Simulation summary

| Compound | Symmetry | Theory | Result | experiment |
|---|---|---|---|---|
| barium tantalum oxide (Ba₇Ta₆O₂₁) | R3̄m | r2SCAN+rVV10 | D_calc 8.30 g/cc; energy above the convex hull of competing phases 8 meV per atom; atomisation energy per atom 7.02 eV/atom; electronic density of states at the Fermi level N(EF) 0.12 per eV per atom | - |
| calcium vanadium oxide (Ca₂V₂O₇) | P4₁2₁2 | r²SCAN | D_calc 3.25 g/cc; energy above the convex hull of competing phases 6 meV per atom; atomisation energy per atom 6.05 eV/atom | - |
| yttrium gallium antimonide (Y₇Ga₁₆Sb) | Cm | r²SCAN | D_calc 6.12 g/cc; energy above the convex hull of competing phases 61 meV per atom; atomisation energy per atom 3.84 eV/atom; electronic density of states at the Fermi level N(EF) 0.42 per eV per atom | - |
| InSnAsO₆ | P3̄1c | r2SCAN+rVV10 | D_calc 6.64 g/cc; energy above the convex hull of competing phases 57 meV per atom; atomisation energy per atom 4.63 eV/atom | - |
| barium iridium oxide (Ba₃IrO₆) | P2₁/c | r²SCAN | D_calc 6.91 g/cc; atomisation energy per atom 5.25 eV/atom | - |
| lanthanum terbium gold arsenide (La₂TbAu₂As₄) | C2/m | r²SCAN | D_calc 8.35 g/cc; energy above the convex hull of competing phases 39 meV per atom; electronic density of states at the Fermi level N(EF) 0.27 per eV per atom | - |
| Gd2MgBe2Si2O10 | P21/c | r²SCAN | D_calc 5.34 g/cc; energy above the convex hull of competing phases -23 meV per atom; atomisation energy per atom 6.55 eV/atom | - |
| Sm3Co2Ge3 | Cmcm | r²SCAN | D_calc 8.12 g/cc; energy above the convex hull of competing phases 45 meV per atom; electronic density of states at the Fermi level N(EF) 0.33 per eV per atom | - |
| Be₂Ge₂AsP₃ | C2 | r²SCAN | D_calc 3.81 g/cc; energy above the convex hull of competing phases 4 meV per atom; atomisation energy per atom 3.86 eV/atom | - |
| MgTeO₃ | Pnma | r2SCAN+U | D_calc 5.47 g/cc; energy above the convex hull of competing phases 62 meV per atom | - |
| Zr | C222₁ | r²SCAN | D_calc 6.47 g/cc; energy above the convex hull of competing phases 75 meV per atom; atomisation energy per atom 5.62 eV/atom; electronic density of states at the Fermi level N(EF) 0.98 per eV per atom | Zr (hcp, P63/mmc): cohesive energy 146 kcal/mol, or 6.33 eV per atom (heat of sublimation); Zr (hexagonal, P63/mmc): density 6.49 g/cm³ |
| Ta₃C₂Sb₂ | R3̄m | r²SCAN | D_calc 10.93 g/cc; energy above the convex hull of competing phases 89 meV per atom; atomisation energy per atom 6.73 eV/atom; electronic density of states at the Fermi level N(EF) 0.37 per eV per atom | - |
| Ca8Sn | I4/mmm | r²SCAN | D_calc 2.17 g/cc; energy above the convex hull of competing phases 82 meV per atom; atomisation energy per atom 2.39 eV/atom; electronic density of states at the Fermi level N(EF) 0.61 per eV per atom | - |
| Ag₈Be₄Sn₂TaMoTe₁₆ | P1 | r2SCAN+rVV10 | D_calc 6.12 g/cc; energy above the convex hull of competing phases 154 meV per atom; atomisation energy per atom 3.28 eV/atom | - |
| zirconium tantalum nitride (ZrTa₂N₄) | Cmcm | r²SCAN | D_calc 10.80 g/cc; energy above the convex hull of competing phases 34 meV per atom; atomisation energy per atom 7.24 eV/atom; electronic density of states at the Fermi level N(EF) 0.43 per eV per atom | - |
| rutile GeO₂ | P4₂/mnm | r²SCAN | D_calc 6.22 g/cc; energy above the convex hull of competing phases -472 meV per atom; atomisation energy per atom 5.00 eV/atom | density 6.28 g/cm³ (tetragonal, single crystal), cohesive energy 340.9 kcal/mol (rutile) |